{"compound": "monoclinic HfO₂", "system": "In on the Hf site paired with an O vacancy (InHf–VO), on the O site with 3 Hf neighbours at a mean 2.08 Å, net spin 1 μB at charge 0 and 0 μB at charge -1", "method": "HISS", "remark": "one charge is never the lowest (negative U); such values missed their lab check", "vertical emission energy for radiative electron capture at charge state 0 [eV]": 1.00, "vertical defect-to-conduction-band transition energy, initial charge -1 [eV]": 4.21}